{"formula": "MoSiGe", "sg": "P3212, No. 153", "xc": "MS0", "formation energy [eV/atom]": -0.20}
{"formula": "GaB2NSb2", "sg": "P3m1, No. 156", "xc": "DFT-PBEsol", "formation energy [eV/atom]": 0.17}
{"formula": "CuAgAu", "sg": "I4mm, No. 107", "xc": "PET-OMAD-S (machine-learned potential)", "formation energy [eV/atom]": 0.00}
{"formula": "Al3Ni2Mn", "sg": "P4/mmm, No. 123", "xc": "PET-OMat-S (machine-learned potential)", "formation energy [eV/atom]": -0.54}